Compound & Symmetry & System & Functional & Remark & Result \\
\hline
CH$_{2}$CHCH$_{2}$O* → CH$_{2}$CHCH$_{2}$* + O* on Rh(111) & - & - & rev-vdW-DF2 & - & C-O bond length in the transition state (breaking bond) 2.04 angstrom; abs(ν$_{imag}$) at the TS, rigid slab 366 1/cm; Q$_{ads}$^TS (Bader, net) -0.60 e; ΔE$_{ZPE}$‡ for the forward reaction -0.08 eV \\
interstitial H near the interfaces of HfO$_{2}$ on an interfacial SiO$_{2}$ layer on Si(001) & - & 6.5 Å from interface 1 into the Si, upper Si(001)–SiO$_{2}$ interface, q = +1: bonded to 2 Si, q = -1: bonded to 1 Si & HSE06 hybrid DFT & one site in one model & total spin moment in charge state 0 1 μ_B; nearest-neighbor distance of the H atom, to Si, charge state 0 1.616 angstrom; IAO partial charge on H (charge state 0) -0.11 e; maximum Hirshfeld spin moment on a single atom (Si), charge state 0 0.19 μ_B \\
gas-phase dissociative electron capture by [NiCl$_{2}$(thf)] producing [NiCl$_{2}$]⁻ and neutral tetrahydrofuran & - & thf: tetrahydrofuran & B2GP-PLYP-D3(BJ)//ωB97X-D3(BJ) & not checked against measurements & reaction threshold energy from thermochemistry at 0 K -2.27 eV \\
the gas-phase ion-pair formation e⁻ + H2S → SH⁺ + H⁻ + e⁻ & - & - & B2GP-PLYP-D3(BJ)//ωB97X-D3(BJ) & not checked against measurements & reaction threshold energy from thermochemistry at 0 K 13.51 eV \\
amorphous In-Ga-Zn oxide (In:Ga:Zn = 1:2:1) & - & In atom (bonded to 5 O and 1 H; to 5 O without the defect; 2.44 Å from the defect) at interstitial H (charge -1; as H on metal; nearest metals Ga at 1.7 Å, In at 2.1 Å, In at 2.4 Å, Zn at 2.8 Å and In at 3.0 Å) & LAK on r²SCAN geometries & such values missed their lab check, which had only other elements; a learned potential made the glass; usually not the lowest form at this charge; includes a lasting rearrangement of the glass & QCC C_Q for In-115 230 MHz \\
As dangling bond backed by one As atom, one Ga atom and one In atom near the Al$_{2}$O$_{3}$ interface with the As-terminated (001) face of In$_{0.5}$Ga$_{0.5}$As & - & 1.4 Å into the In0.5Ga0.5As from interface 2, the lower As-terminated (001) face of In0.5Ga0.5As against Al2O3, total charge 0, reaction: among the atoms of As• + HF, a step that breaks As-H and forms As-H & r2SCAN meta-GGA & one path at one site in one model; the products have a lower arrangement; not checked against measurements & final-state energy relative to the isolated neutral dangling bond and gas-phase HF -1.59 eV \\
gaseous RhFCl2⁻ & - & quartet, anion of: dichlorofluororhodium & PBE0-D3(BJ)//ωB97X-D3(BJ) & a ground state's spin is unsure & doublet–quartet electronic energy gap (E$_{D}$ − E$_{Q}$) 0.03 eV \\
zinc-blende GaAs & F-43m & interstitial H, charge +1, atom: As with 1 H at 1.53 Å and 3 Ga at 2.47 Å, 1.5 Å from the defect & PBEsol ΔSCF on r²SCAN geometries & such values missed their lab check; one k-point can split like atoms by about 0.3 eV & ΔBE(As 3d) vs. defect-free bulk 0.78 eV \\
tetragonal molybdenum disilicide & I4/mmm & suspended (001)-oriented film, 1.17 nm in thickness,, atomic layers: 9, termination: Si on Mo (both surfaces), as-cut outer layer spacing: 1.29 Å, adsorbate: Cl (ordered, top surface), coverage: 9.7 atoms/nm² & r2SCAN meta-GGA & - & adsorption height of Cl relative to the highest film atom 2.04 angstrom; minimum distance between adsorbed Cl and its nearest Si neighbor 2.04 angstrom \\
amorphous InGaZnO4 of low density (5.53 g/cm³) & - & O atom (bonded to 2 In, 1 Ga and 1 Zn; 2.98 Å from the defect) at an O vacancy holding two H (charge 0; as two H on metals; the missing O was bonded to 2 In and 2 Zn; nearest metals In at 2.0 Å, Zn at 2.2 Å, In at 2.3 Å, Zn at 2.5 Å and Zn at 3.5 Å) & r2SCAN meta-GGA & not checked against measurements; a learned potential made the glass; with the core hole its sign may differ & initial-state O 1s core-level binding energy shift relative to the O average in the defect-free film 0.62 eV; initial-state O 1s core-level binding energy shift relative to the same atom in the defect-free structure 0.22 eV \\
rupture of the Si–O bond of Si(OH)$_{3}$-OSiH$_{3}$ (a molecular model of SiO$_{2}$) on attack by acetic acid in water & - & associative pathway, 3 additional explicit waters, etchant concentration 1 mol/L & LC-ωPBE-D3(BJ)/SMD//B3LYP-D4 & this method missed its lab check & free energy of the pre-reaction complex with respect to the isolated reactants at 25 °C 17.3 kJ/mol; first transition-state free energy referenced to the reactants at infinite separation (silicon–oxygen bond formation, 25 °C) 80.1 kJ/mol; Gibbs free energy change for forming the intermediate adduct from the separated reactants at 25 °C 73.3 kJ/mol; Gibbs free energy of the product complex relative to the separated reactants at 25 °C 51.4 kJ/mol \\
Ni5Al3 & Cmmm & Cl on Ni's site, the 2a Ni site, with the a axis shorter than b & PBEsol + defect scattering theory & not checked against measurements & direction-averaged residual resistivity per atomic percent in the dilute limit 40.7 μΩ cm per at.% \\
tetragonal tantalum arsenide & I4$_{1}$md & free-standing [100] nanowire (d = 1.24 nm), wire stoichiometry Ta$_{12}$As$_{12}$, 24 atoms in the 1D unit cell & r2SCAN meta-GGA & partly reconstructed from the ideal cut; magnetic here, unlike the bulk, perhaps spuriously; its moments gain little, and may vanish with more k-points & largest local magnetic moment on any atom 0.30 μ_B; lowest signed atom-resolved magnetic moment (positive along the largest moment) -0.25 μ_B; net magnetic moment per 24-atom cell (sum of atomic moments) 0.02 μ_B \\
F⁺ fragment ion production via e⁻ + CdF$_{2}$ → CdF + F⁺ + 2e⁻ in the gas phase & - & - & r²SCAN-D4//ωB97X-D3(BJ) & not checked against measurements & reaction threshold energy from thermochemistry at 0 K 21.94 eV \\
gamma-indium monoselenide & - & F interstitial (F$_\text{i}$) & HSE06 hybrid DFT & a lower state may be missing; this method missed its lab check & most positive thermodynamically stable charge state 0.00 e; minimum stable charge state -1 e \\
amorphous oxide with a metal composition of In:Ga:Zn = 4:1:1 & - & In atom (bonded to 6 O; 3.45 Å from the defect) at interstitial H (charge +1; as a hydroxyl; nearest metals In at 2.4 Å, In at 2.8 Å, In at 2.8 Å, In at 2.9 Å and Ga at 3.0 Å) & r2SCAN meta-GGA & such values missed their lab check, which had only other elements; a learned potential made the glass & QCC C_Q for In-115 -143 MHz; asymmetry parameter η of the electric field gradient tensor 0.33 \\
gaseous AlHCl2 & - & name: dichlorohydridoaluminium & PBE0-D3(BJ)//ωB97X-D3(BJ) & not checked against measurements & EA (adiabatic) 1.05 eV; first VDE of the corresponding monoanion 2.11 eV \\
otherwise H-covered 4H-SiC(0001) with bilayer steps & - & reaction SiH3* → SiH2* + H* (decomposition of an adsorbed fragment; the group's H moves to a surface C atom that is two bonds from its site) at two neighbouring atoms of a step's edge (C-SiH3 and bare C), 2.62 nm² cell & transition-state theory on rev-vdW-DF2//r²SCAN+rVV10 & r2SCAN+rVV10 missed its lab check on barriers & log10 of the rate constant in s⁻¹ at 1100 °C 11.1; log10 of the rate constant in s⁻¹ at 1350 °C 11.4; log10 of the rate constant in s⁻¹ at 1600 °C 11.6 \\
the gas-phase reaction MnBr → Mn + Br & - & - & a collision-limit estimate on CCSD(T)//PBE0-D3(BJ) & not checked against measurements & upper-bound log10 k(p→∞) at 200 °C, with k in s⁻¹ -16.6; upper-bound log10 k(p→∞) at 300 °C, with k in s⁻¹ -11.3; upper-bound log10 k(p→∞) at 400 °C, with k in s⁻¹ -7.5 \\
isolated Hf atom on a suspended pristine 1H-MoSe$_{2}$ monolayer & - & - & r²SCAN+rVV10 & not checked against measurements; the top is a crossing of two electronic states; a lower path may be missing; the highest hop lies on one face, not in the crossing; assumes that the spin changes freely; a lower state that displaces an atom of the sheet isn't counted & penetration barrier through the sheet from the most stable site 1.67 eV \\
bare W(110) & - & reaction HfCl4 → HfCl3* + Cl* at a full inhibitor layer of butylphosphonic acid (bound by BuPO3H2 → PC4H10O3* + ½ H2; 5.4 per nm²), less one molecule per cell,, 1.48 nm² cell & rev-vdW-DF2//r²SCAN+rVV10 & not checked against measurements; the inhibitors move aside, over an unknown barrier; the reference layer relaxed to a lower form & E(adsorbed products) − E(separated reactants) -0.26 eV \\
RuAl & Pm-3m & in shear on (123) along [-1-11], other stresses relaxed & RPBE & not checked against measurements; in r2SCAN an instability sets in before the peak & shear strain (engineering) at peak stress 22.9 % \\
second transition state in the aqueous cleavage of the Si-H bond of Si(GeH3)2(SiH3)-H (a cluster model of SiGe) by HF & - & 3 further explicit waters, etchant at 1 mol/L, associative path; at this point: Si-H breaks and H transfer & ωB97M-V/SMD//B3LYP-D4 & - & Wiberg bond index of the Si–H bond to the leaving group 0.37; intrinsic atomic orbital (IAO) charge on the Si center 0.52 e; intrinsic atomic orbital (IAO) charge of the departing hydrogen -0.31 e \\
gaseous Mo(Me-amd)⁺ & - & cation of: (N,N'-dimethylacetamidinato)molybdenum & ωB97M-V//ωB97X-D3(BJ) & - & multiplicity of the most stable spin state 5 \\
V_O near the Si$_{4}$O$_{5}$N$_{2}$/Si(001) interface & - & 0.8 Å into the amorphous Si4O5N2 from interface 1, total charge 0, reaction: among the atoms of Si-Si + H2, a step that breaks H-H and forms Si-H and Si-H & RPBE + transition-state theory with a kT/h prefactor & one path at one site in one model; a more direct path may be much lower; not checked against measurements & log₁₀ of the forward reaction rate (s⁻¹) including zero-point energy at 125 °C 4.3; log₁₀ of the forward reaction rate (s⁻¹) including zero-point energy at 400 °C 8.0; log10(k$_{reverse}$ [s⁻¹]) at 125 °C, incl. ZPE -18.3; log10(k$_{reverse}$ [s⁻¹]) at 400 °C, incl. ZPE -5.3 \\
α-aluminum oxide & R-3c & Pb-for-Al substitution (Pb$_\text{Al}$), charge -1, atom: Al with 6 O at 1.90 to 1.92 Å, 3.0 Å from the defect & PBEsol ΔSCF on r²SCAN geometries & such values missed their lab check, which had only other elements & ΔBE(Al 2p) vs. defect-free bulk -0.61 eV \\
CF$_{3}$ + OCH$_{3}$ dissociation channel of the isolated CF$_{3}$OCH$_{3}$ molecule & - & parent molecule: methyl trifluoromethyl ether & r²SCAN-D4//ωB97X-D3(BJ) & not checked against measurements & bond strength (BDE, 0 K) 4.10 eV \\
single Y atom on unsupported 1H-phase WS$_{2}$ monolayer with one W atom removed & - & in the ground-state configuration & r²SCAN+rVV10 & - & distance from the sheet's mid-plane 0.00 angstrom; Q$_{B}$(Y) 1.78 e; Y magnetic moment (Hirshfeld) 0.07 μ_B; net spin magnetization 1 μ_B; nearest-neighbour Y–S distance 2.61 angstrom; nearest-neighbour Y–W distance 3.28 angstrom \\
non-crystalline In-Zn oxide of metal composition In:Zn = 1:1 & - & In atom (bonded to 6 O; 2.64 Å from the defect) at an O vacancy (charge 0; the missing O was bonded to 4 In; nearest metals In at 1.7 Å, In at 2.2 Å, In at 2.3 Å, In at 2.6 Å and Zn at 3.1 Å) & r2SCAN meta-GGA & not checked against measurements; a learned potential made the glass; includes a lasting rearrangement of the glass; with the core hole its sign may differ & initial-state In 1s core-level binding energy shift relative to the In average in the defect-free film -0.08 eV; initial-state In 1s core-level binding energy shift relative to the same atom in the defect-free structure -0.04 eV \\
amorphous Ta$_{2}$O$_{5}$ film surface with an areal OH density of 4.7/nm² & - & MoF6 adsorbed, A = 1.27 nm² per cell & transition-state theory on HSE06-D3(BJ)//r²SCAN+rVV10 & not checked against measurements; includes a surface proton's move; one patch of a glass that a learned potential made; the slab has a lower form & Arrhenius activation energy of molecular desorption at 250 °C 1.49 eV; log10 of the molecular desorption rate constant in s⁻¹ at 150 °C 0.1; log10 of the molecular desorption rate constant in s⁻¹ at 250 °C 3.6; log10 of the molecular desorption rate constant in s⁻¹ at 350 °C 5.9; log10 of the molecular desorption rate constant in s⁻¹ at 450 °C 7.5 \\
non-crystalline In-Zn oxide of metal composition In:Zn = 1:5 & - & O atom (bonded to 1 In and 3 Zn; 2.78 Å from the defect) at an O vacancy holding two H (charge 0; as two H on metals; the missing O was bonded to 1 In and 3 Zn; nearest metals Zn at 2.0 Å, Zn at 2.1 Å, In at 2.4 Å, Zn at 2.6 Å and Zn at 2.6 Å) & LAK on r²SCAN geometries & such values missed their lab check; a learned potential made the glass & oxygen-17 quadrupolar coupling C_Q 3.04 MHz \\
aqueous cleavage of the Si-N bond of SiF3-N(SiH3)2 (a cluster model of silicon nitride) by NH2OH (by its O) & - & associative pathway, 3 additional explicit waters, etchant concentration 1 mol/L & ωB97M-V/C-PCM//B3LYP-D4 & this method missed its lab check & free energy of the pre-reaction complex with respect to the isolated reactants at 25 °C 32.4 kJ/mol; free energy of TS1 (Si–O formation with H transfer) relative to the isolated reactants at 25 °C 42.0 kJ/mol; G$_{rel}$ of the 1st intermediate (adduct, T = 25 °C, referenced to separated reactants) -18.1 kJ/mol; free energy at 25 °C of the second activated complex (2 hydrogen transfers) relative to the sum of the individual reactant free energies 39.7 kJ/mol; ΔG(IM2) relative to isolated reactants (adduct, T = 25 °C) 17.6 kJ/mol; relative Gibbs energy of the third transition state (Si-O bond formation, 25 °C, separated reactants = 0) 34.9 kJ/mol \\